First-principles data

We ran WC+SOC on a two-dimensional (2D) nanosheet of Sn1 Te4 Zr1 and found that its density of states N(E) averaged over approximately EF ± 0.2 eV is 0.346 states/eV per atom.
We ran DFT (PBE) on LuIn3 (space group Pm-3m) and found that its density of states N(E) averaged over approximately EF ± 0.2 eV is 0.410 states/eV per atom, its Hill shear modulus is 24.20 GPa, its E_Hill is 63.26 GPa, its single-crystal elastic constant C11 is 83.54 GPa, its single-crystal elastic constant C12 is 40.23 GPa and its single-crystal elastic constant C44 is 26.05 GPa.
We ran rSCAN on S2 Se2 Ti1 W1 (space group P3m1) (remark: doubtful) and found that its density of states N(E) averaged over approximately EF ± 0.2 eV is 0.142 states/eV per atom.
We ran DFT (PBEsol) on As1 Ga1 In1 N1 (space group P3m1) (ε_biax = +1.6% in the (0001) plane) and found that its density of states N(E) averaged over approximately EF ± 0.2 eV is 0.308 states/eV per atom, its average vF is 4.054 10⁵ m/s and its average in-plane stress (tensile positive) is 1.225 GPa.
We ran DFT-LDA on CoPt2RuSi4 (space group Pm) (at 6 GPa) and found that its density of states N(E) averaged over approximately EF ± 0.2 eV is 0.293 states/eV per atom and its largest local spin magnetic moment μ_spin is 0.001 Bohr magnetons.
We ran DFT (PBE) on Nb1 O1 S1 (space group Pmn21) and found that its density of states N(E) averaged over approximately EF ± 0.2 eV is 0.494 states/eV per atom.
We ran AM05 on Pt1 Si2 Ti1 (space group Pmmm) and found that its density of states N(E) averaged over approximately EF ± 0.2 eV is 0.542 states/eV per atom and its average vF is 4.408 10⁵ m/s.
We ran revPBE on B2 HfRu and found that its density of states N(E) averaged over approximately EF ± 0.2 eV is 0.213 states/eV per atom.
When Nb1 O5 W1 (space group I4mm) is calculated with DFT (PBE), the density of states N(E) averaged over approximately EF ± 0.2 eV is 0.284 states/eV per atom.
When Al1 Ga2 Sb3 (space group C2/m) (ε_biax = +1% in the (001) plane) is calculated with DFT (PBEsol), the density of states N(E) averaged over approximately EF ± 0.2 eV is 0.350 states/eV per atom, the E_strain is 1.855 meV/atom and the average in-plane stress (tensile positive) is 1.328 GPa.
We ran DFT (PBEsol) on Ni1 Ti1 (space group P21/m) and found that its density of states N(E) averaged over approximately EF ± 0.2 eV is 0.712 states/eV per atom and its average vF is 1.994 10⁵ m/s.
When Ge2 Ti1 Zr1 (space group Amm2) is calculated with DFT-LDA, the density of states N(E) averaged over approximately EF ± 0.2 eV is 0.421 states/eV per atom.